Relaxed structures from a DFT study of F on N's site at the perfect basal screw dislocation in GaN (P63mc)

They can include metastable forms and reference structures, such as a clean host or a free molecule. Learned potentials proposed many of the starting structures, and made any amorphous part.

The defect in the dipole's cell (FGa288N287, charge -2), relaxed in r2SCAN:
576
Lattice="16.6421 -15.5336 1.5917 16.5744 15.5336 -1.592 0 0 12.7345" pbc="T T T"
N 23.261 7.47 -0.656
Ga 23.259 5.517 -0.554
Ga 10.366 8.075 -0.635
N 12.209 7.447 -0.479
Ga 21.426 8.102 -0.5
N 21.43 10.053 -0.49
Ga 12.212 10.664 -0.504
N 21.422 4.886 -0.376
Ga 12.222 5.496 -0.416
N 17.74 7.459 -0.401
Ga 15.9 8.091 -0.399
N 15.9 10.042 -0.412
Ga 17.738 10.682 -0.4
N 15.91 4.864 -0.307
Ga 17.746 5.508 -0.312
N 17.731 12.633 -0.332
Ga 15.893 13.269 -0.317
N 12.21 2.263 -0.178
Ga 21.393 2.934 -0.185
N 17.735 2.276 -0.12
Ga 15.901 2.914 -0.136
N 15.934 -0.317 0.143
Ga 17.765 0.329 0.122
Ga 29.663 2.915 0.149
N 21.439 -0.325 0.223
Ga 12.241 0.318 0.185
N 3.85 2.275 0.198
N 17.771 -2.903 0.326
Ga 15.932 -2.266 0.303
Ga 23.242 0.363 0.312
N 12.247 -2.917 0.394
Ga 21.459 -2.271 0.422
N 10.431 -0.324 0.379
Ga 10.412 -2.266 0.537
Ga 23.306 -4.853 0.648
N 23.296 -2.898 0.621
N 25.969 2.2 0.585
Ga 7.611 2.898 0.556
N 7.613 4.85 0.607
N 10.402 -5.498 0.663
Ga 26.032 5.525 0.688
N 27.014 -5.506 0.922
Ga 6.699 -4.844 0.946
N 9.43 7.437 0.942
Ga 24.194 8.106 0.91
N 6.688 -2.891 0.966
Ga 27.02 -2.28 1.025
N 24.211 4.864 1.026
Ga 9.444 5.483 0.962
N 27.037 -0.345 1.142
N 20.498 7.468 1.108
Ga 13.137 8.082 1.119
N 13.141 10.031 1.094
Ga 20.503 10.685 1.118
N 28.856 -2.923 1.176
Ga 4.853 -2.267 1.172
N 9.395 2.248 1.246
Ga 24.2 2.897 1.157
N 13.153 4.857 1.2
Ga 20.498 5.519 1.214
N 14.978 7.452 1.193
Ga 18.66 8.098 1.185
N 18.662 10.048 1.184
Ga 14.977 10.673 1.181
Ga 6.644 0.352 1.309
N 18.663 4.873 1.291
Ga 14.986 5.5 1.27
N 14.977 12.623 1.261
Ga 18.658 13.27 1.268
N 4.834 -0.317 1.382
N 32.525 -0.313 1.422
Ga 28.836 0.321 1.375
N 20.457 2.275 1.439
Ga 13.141 2.91 1.404
Ga 1.14 0.331 1.462
N 14.976 2.271 1.472
Ga 18.642 2.923 1.461
N 14.947 -13.257 1.694
Ga 18.67 -12.612 1.737
N 18.682 -0.318 1.743
Ga 15.004 0.322 1.718
N 13.179 -0.321 1.792
Ga 20.506 0.338 1.765
N 28.813 2.263 1.771
Ga 4.793 2.924 1.829
N 18.692 -10.661 1.904
Ga 15.002 -10.033 1.916
N 15.01 -2.907 1.911
Ga 18.691 -2.267 1.912
N 13.168 -10.674 1.99
Ga 20.53 -10.024 1.992
N 15.004 -8.08 1.993
Ga 18.691 -7.44 2.005
N 18.695 -5.49 1.999
Ga 15.008 -4.855 1.996
N 20.528 -2.907 2.012
Ga 13.171 -2.269 1.959
N 24.28 -0.311 2.021
Ga 9.444 0.321 1.962
N 6.587 2.242 2.018
Ga 27.001 2.93 2.019
N 20.53 -8.074 2.09
Ga 13.165 -7.44 2.065
N 13.171 -5.493 2.081
Ga 20.536 -4.858 2.069
N 9.464 -2.903 2.171
Ga 24.245 -2.256 2.22
N 26.998 4.873 2.225
Ga 6.662 5.482 2.187
N 9.455 -8.062 2.263
Ga 24.234 -7.457 2.294
N 24.24 -5.501 2.258
Ga 9.471 -4.851 2.268
N 7.63 -5.477 2.521
Ga 26.078 -4.867 2.498
Ga 7.639 -2.253 2.547
N 23.264 7.453 2.523
Ga 10.367 8.07 2.545
N 26.068 -2.917 2.572
N 10.392 4.849 2.595
Ga 23.268 5.498 2.622
Ga 26.047 0.348 2.722
N 12.21 7.444 2.703
Ga 21.429 8.098 2.685
N 21.432 10.051 2.695
Ga 12.211 10.661 2.678
N 3.92 -2.898 2.765
Ga 29.781 -2.276 2.793
N 7.685 -0.311 2.752
N 23.19 2.245 2.847
Ga 10.38 2.904 2.836
N 21.427 4.878 2.805
Ga 12.223 5.494 2.767
N 17.739 7.459 2.785
Ga 15.9 8.089 2.785
N 15.902 10.039 2.772
Ga 17.741 10.681 2.784
N 29.788 -0.328 2.942
N 15.908 4.864 2.878
Ga 17.743 5.509 2.876
N 17.738 12.63 2.853
Ga 15.901 13.263 2.867
N 2.072 -0.313 3.028
Ga 3.9 0.341 3.021
Ga 31.61 0.321 3.037
N 12.211 2.263 3.007
Ga 21.398 2.926 2.987
N 17.725 2.275 3.075
Ga 15.895 2.915 3.053
N 17.74 -13.257 3.302
Ga 15.905 -12.618 3.298
N 15.929 -0.317 3.329
Ga 17.757 0.328 3.31
Ga 29.767 2.917 3.348
N 21.444 -0.324 3.402
Ga 12.242 0.318 3.369
N 3.855 2.276 3.379
N 15.933 -10.669 3.489
Ga 17.768 -10.026 3.501
N 17.768 -2.904 3.512
Ga 15.93 -2.266 3.488
Ga 23.254 0.346 3.48
N 21.459 -10.658 3.585
Ga 12.251 -10.022 3.609
N 17.768 -8.076 3.59
Ga 15.929 -7.441 3.582
N 15.932 -5.491 3.589
Ga 17.771 -4.854 3.583
N 12.248 -2.913 3.579
Ga 21.459 -2.274 3.602
N 10.431 -0.322 3.564
N 25.986 2.251 3.563
N 12.239 -8.073 3.667
Ga 21.463 -7.448 3.696
N 21.466 -5.495 3.676
Ga 12.245 -4.858 3.679
Ga 10.412 -2.264 3.721
Ga 7.609 2.899 3.74
Ga 10.399 -7.435 3.831
N 10.406 -5.487 3.849
Ga 23.306 -4.858 3.826
N 23.296 -2.903 3.798
N 7.612 4.852 3.791
Ga 26.047 5.509 3.845
N 23.299 -8.097 3.863
N 27.016 -5.512 4.099
Ga 6.697 -4.838 4.133
Ga 9.444 5.483 4.146
N 9.431 7.438 4.126
Ga 24.198 8.096 4.088
N 6.687 -2.887 4.152
Ga 27.02 -2.273 4.189
N 24.224 4.86 4.204
N 27.042 -0.328 4.302
Ga 24.226 2.905 4.297
N 20.5 7.463 4.292
Ga 13.138 8.078 4.301
N 13.143 10.026 4.274
Ga 20.504 10.683 4.303
N 28.854 -2.925 4.358
Ga 4.851 -2.265 4.358
N 9.394 2.249 4.431
N 13.152 4.858 4.386
Ga 20.504 5.514 4.396
N 14.979 7.45 4.378
Ga 18.662 8.096 4.37
N 18.663 10.046 4.37
Ga 14.98 10.67 4.365
N 14.983 12.619 4.443
Ga 28.853 0.312 4.544
Ga 6.643 0.353 4.494
N 18.668 4.871 4.474
Ga 14.987 5.499 4.457
Ga 18.657 13.269 4.456
N 4.831 -0.316 4.569
N 32.543 -0.322 4.609
Ga 1.153 0.328 4.647
N 20.473 2.273 4.619
Ga 13.141 2.91 4.591
Ga 18.652 2.921 4.644
N 14.977 2.272 4.662
N 15.015 -13.266 4.888
Ga 18.676 -12.612 4.916
N 18.687 -0.317 4.926
Ga 15.004 0.323 4.905
Ga 20.513 0.335 4.948
N 28.835 2.26 4.924
N 13.18 -0.321 4.978
Ga 4.789 2.924 5.015
N 18.693 -10.661 5.086
Ga 15.019 -10.026 5.098
N 15.011 -2.906 5.097
Ga 13.172 -2.268 5.145
Ga 18.692 -2.267 5.096
Ga 9.444 0.322 5.146
Ga 27.013 2.927 5.061
N 13.188 -10.67 5.169
Ga 20.532 -10.025 5.175
N 15.01 -8.076 5.177
Ga 13.171 -7.439 5.248
Ga 18.692 -7.44 5.188
N 18.695 -5.489 5.183
Ga 15.01 -4.855 5.181
N 20.528 -2.908 5.194
N 24.288 -0.323 5.194
N 6.584 2.243 5.203
N 20.53 -8.075 5.273
N 13.173 -5.493 5.265
Ga 20.536 -4.859 5.252
N 9.462 -8.076 5.438
N 24.238 -5.51 5.438
N 9.463 -2.902 5.356
Ga 24.245 -2.271 5.395
N 27.011 4.863 5.385
Ga 6.661 5.483 5.372
Ga 24.233 -7.464 5.475
Ga 9.471 -4.849 5.453
N 7.632 -5.484 5.702
Ga 26.076 -4.882 5.67
N 26.066 -2.936 5.731
Ga 7.639 -2.25 5.732
N 23.268 7.449 5.701
Ga 10.365 8.075 5.731
N 10.391 4.85 5.78
Ga 23.274 5.495 5.8
N 7.684 -0.309 5.937
Ga 26.061 0.321 5.878
N 12.208 7.448 5.888
Ga 21.431 8.095 5.868
N 21.434 10.048 5.879
Ga 12.22 10.647 5.863
N 3.919 -2.899 5.95
Ga 29.79 -2.285 5.97
N 23.209 2.238 6.017
Ga 10.378 2.905 6.021
N 21.435 4.875 5.985
Ga 12.222 5.496 5.952
N 17.74 7.457 5.969
Ga 15.9 8.088 5.97
N 15.9 10.039 5.959
Ga 17.739 10.681 5.969
N 17.731 12.631 6.039
N 29.803 -0.335 6.114
N 15.912 4.863 6.063
Ga 17.747 5.506 6.06
Ga 15.893 13.264 6.056
N 2.07 -0.315 6.221
Ga 3.898 0.341 6.21
Ga 31.623 0.316 6.217
N 12.209 2.264 6.191
Ga 15.907 2.913 6.239
Ga 21.415 2.924 6.168
N 17.744 2.276 6.265
N 17.768 -13.26 6.49
Ga 15.947 -12.615 6.488
N 15.936 -0.316 6.514
Ga 17.767 0.328 6.497
Ga 29.806 2.913 6.5
N 21.452 -0.327 6.583
Ga 12.241 0.319 6.554
Ga 23.262 0.336 6.648
N 3.853 2.276 6.57
N 26.004 2.251 6.596
N 15.941 -10.667 6.676
Ga 17.776 -10.024 6.687
N 17.773 -2.902 6.698
Ga 15.933 -2.265 6.673
N 10.431 -0.322 6.748
N 21.458 -10.658 6.77
Ga 12.263 -10.023 6.786
N 12.244 -8.076 6.848
N 17.771 -8.074 6.775
Ga 15.932 -7.439 6.768
N 15.935 -5.49 6.774
Ga 17.774 -4.852 6.768
N 12.247 -2.915 6.763
Ga 21.458 -2.277 6.783
Ga 21.461 -7.449 6.881
N 21.463 -5.496 6.861
Ga 12.245 -4.861 6.863
Ga 10.413 -2.264 6.906
Ga 7.609 2.9 6.924
N 23.299 -8.094 7.05
Ga 10.402 -7.443 7.011
N 10.405 -5.494 7.031
Ga 23.304 -4.87 7.006
N 23.292 -2.918 6.97
N 7.612 4.852 6.975
Ga 26.044 5.501 7.019
N 27.013 -5.503 7.286
Ga 6.699 -4.841 7.314
N 6.688 -2.889 7.335
Ga 27.039 -2.345 7.333
Ga 9.443 5.485 7.33
N 9.43 7.441 7.31
Ga 24.201 8.096 7.268
N 27.081 -0.408 7.41
N 24.227 4.857 7.381
N 28.872 -2.943 7.538
Ga 4.852 -2.266 7.542
Ga 24.243 2.904 7.467
N 20.501 7.461 7.473
Ga 13.137 8.078 7.488
N 13.14 10.026 7.466
Ga 20.503 10.684 7.485
N 9.393 2.249 7.614
N 13.153 4.859 7.569
Ga 14.987 5.499 7.639
Ga 20.509 5.51 7.58
N 14.978 7.45 7.562
Ga 18.663 8.095 7.552
N 18.663 10.046 7.553
Ga 14.975 10.673 7.551
N 14.967 12.623 7.631
Ga 18.656 13.27 7.639
Ga 28.871 0.287 7.71
Ga 6.643 0.353 7.679
N 18.674 4.868 7.657
N 4.833 -0.317 7.753
N 32.524 -0.319 7.808
Ga 1.139 0.328 7.839
N 14.977 2.271 7.842
N 20.521 2.278 7.818
Ga 13.141 2.911 7.773
Ga 18.682 2.918 7.835
Ga 27.149 2.936 7.977
N 15.04 -13.271 8.061
Ga 18.674 -12.614 8.113
N 18.704 -0.313 8.112
Ga 15.005 0.323 8.088
Ga 20.536 0.338 8.14
N 28.892 2.234 8.064
N 13.181 -0.321 8.161
Ga 4.791 2.924 8.201
N 18.692 -10.663 8.276
Ga 15.021 -10.027 8.285
N 15.011 -2.908 8.28
Ga 13.172 -2.269 8.328
Ga 18.699 -2.263 8.282
Ga 9.444 0.321 8.33
N 13.187 -10.677 8.351
Ga 20.531 -10.025 8.362
N 15.01 -8.079 8.361
Ga 13.169 -7.446 8.434
Ga 18.693 -7.439 8.375
N 13.173 -5.498 8.45
N 18.698 -5.487 8.368
Ga 15.01 -4.856 8.365
Ga 20.54 -4.854 8.44
N 20.538 -2.9 8.384
N 24.267 -0.362 8.379
N 6.585 2.243 8.388
N 20.53 -8.076 8.459
N 9.464 -2.903 8.539
N 9.467 -8.088 8.619
N 24.24 -5.497 8.627
Ga 9.472 -4.851 8.635
Ga 24.213 -2.309 8.577
N 26.991 4.784 8.56
Ga 6.661 5.484 8.556
Ga 24.234 -7.456 8.662
N 7.635 -5.486 8.883
Ga 26.079 -4.867 8.865
N 26.075 -2.9 8.927
Ga 7.639 -2.253 8.915
N 23.264 7.464 8.874
Ga 10.364 8.076 8.915
Ga 26.083 -0.036 8.98
N 10.391 4.85 8.962
Ga 23.268 5.51 8.981
Ga 21.43 8.1 9.048
Ga 12.21 10.658 9.05
N 3.918 -2.899 9.133
N 7.685 -0.311 9.12
Ga 12.221 5.496 9.135
N 12.207 7.448 9.072
N 15.899 10.041 9.142
N 21.432 10.051 9.061
Ga 29.77 -2.279 9.165
F 26.25 1.841 9.219
Ga 10.379 2.905 9.203
N 15.912 4.864 9.245
N 21.438 4.874 9.167
Ga 17.748 5.506 9.24
N 17.74 7.457 9.151
Ga 15.9 8.09 9.153
Ga 17.738 10.681 9.152
N 17.729 12.632 9.221
Ga 15.89 13.268 9.237
N 29.753 -0.326 9.323
N 23.352 2.284 9.261
N 2.069 -0.314 9.404
Ga 3.896 0.34 9.393
Ga 31.582 0.323 9.414
N 12.209 2.263 9.373
N 17.739 2.275 9.436
Ga 15.905 2.914 9.417
Ga 21.494 2.924 9.368
N 17.744 -13.259 9.684
Ga 15.911 -12.622 9.697
N 15.937 -0.317 9.695
Ga 12.241 0.318 9.736
Ga 17.768 0.329 9.676
N 21.489 -0.303 9.772
N 3.85 2.275 9.753
Ga 29.678 2.909 9.753
N 15.931 -10.672 9.866
Ga 17.768 -10.027 9.874
N 12.247 -2.916 9.946
N 17.772 -2.901 9.88
Ga 15.933 -2.266 9.856
N 10.431 -0.323 9.931
Ga 23.318 0.378 9.871
N 21.459 -10.658 9.955
Ga 12.252 -10.038 9.977
N 12.235 -8.092 10.031
N 17.768 -8.076 9.959
Ga 15.93 -7.442 9.954
N 15.934 -5.492 9.958
N 21.467 -5.495 10.046
Ga 12.243 -4.861 10.046
Ga 17.773 -4.852 9.951
Ga 21.47 -2.257 9.975
Ga 21.462 -7.448 10.065
Ga 10.412 -2.265 10.089
Ga 7.61 2.9 10.108
N 23.3 -8.094 10.233
Ga 10.397 -7.445 10.196
N 10.405 -5.496 10.213
Ga 23.306 -4.862 10.204
N 23.3 -2.908 10.179
N 7.613 4.852 10.158
Ga 26.028 5.478 10.23
N 27.01 -5.502 10.473
Ga 6.7 -4.846 10.498
N 6.689 -2.892 10.517
Ga 9.444 5.485 10.513
N 9.431 7.44 10.494
Ga 24.199 8.082 10.453
Ga 27.018 -2.301 10.594
N 24.18 4.936 10.567
N 13.139 10.03 10.647
N 28.849 -2.926 10.731
Ga 4.853 -2.268 10.724
N 26.983 -0.339 10.683
N 14.977 7.452 10.744
N 20.502 7.464 10.655
Ga 13.137 8.081 10.671
Ga 18.663 8.096 10.735
N 18.662 10.047 10.735
Ga 14.973 10.677 10.733
Ga 20.502 10.685 10.668
N 9.394 2.249 10.797
Ga 24.328 2.96 10.824
N 13.153 4.859 10.751
N 18.671 4.872 10.839
Ga 14.987 5.5 10.821
Ga 20.509 5.512 10.759
N 14.966 12.628 10.812
Ga 18.655 13.271 10.819
N 4.833 -0.318 10.935
Ga 28.782 0.345 10.918
Ga 6.644 0.352 10.861
N 32.521 -0.316 10.983
Ga 1.135 0.33 11.018
N 14.977 2.271 11.022
N 20.496 2.28 10.972
Ga 13.141 2.911 10.955
Ga 18.668 2.921 11.002
N 14.955 -13.262 11.268
Ga 18.67 -12.613 11.296
N 13.18 -0.322 11.343
N 18.7 -0.313 11.29
Ga 15.005 0.323 11.269
Ga 20.531 0.344 11.312
N 28.626 2.289 11.297
Ga 4.791 2.924 11.383
N 13.162 -10.678 11.549
N 18.692 -10.662 11.459
Ga 15.001 -10.035 11.471
Ga 20.53 -10.024 11.545
N 15.003 -8.083 11.543
Ga 15.008 -4.857 11.548
N 15.01 -2.908 11.462
Ga 13.171 -2.27 11.511
Ga 18.697 -2.263 11.463
Ga 9.444 0.321 11.513
N 20.53 -8.075 11.642
Ga 13.163 -7.447 11.618
Ga 18.692 -7.439 11.558
N 13.171 -5.498 11.63
N 18.697 -5.489 11.551
Ga 20.538 -4.854 11.62
N 20.534 -2.901 11.561
N 24.278 -0.304 11.592
N 6.586 2.242 11.57
Ga 26.686 2.977 11.62
N 9.463 -2.906 11.722
Ga 6.661 5.483 11.74
N 9.467 -8.094 11.793
Ga 24.233 -7.459 11.847
N 24.239 -5.504 11.814
Ga 9.47 -4.855 11.819
Ga 24.242 -2.254 11.779
N 26.98 4.916 11.809
N 7.633 -5.492 12.068
Ga 26.075 -4.872 12.055
N 26.063 -2.921 12.135
Ga 7.639 -2.253 12.098
N 10.392 4.849 12.146
N 3.918 -2.897 12.315
Ga 29.771 -2.262 12.345
N 7.685 -0.311 12.303
Ga 26.029 0.339 12.329
N 23.162 2.249 12.44
Ga 10.38 2.904 12.386
N 29.753 -0.308 12.483
N 2.069 -0.313 12.582
Ga 3.897 0.34 12.573
Ga 31.583 0.329 12.585
N 17.735 -13.258 12.861
Ga 15.899 -12.618 12.867
N 15.929 -10.669 13.045
N 21.459 -10.658 13.137
Ga 17.765 -10.026 13.055
N 17.766 -8.076 13.141
Ga 15.926 -7.443 13.135
N 15.932 -5.493 13.14
Ga 17.771 -4.854 13.133
Ga 12.231 -10.027 13.171
N 12.238 -8.075 13.217
Ga 21.463 -7.446 13.248
N 21.467 -5.492 13.228
Ga 12.241 -4.864 13.228
N 23.298 -8.095 13.417
Ga 10.393 -7.452 13.378
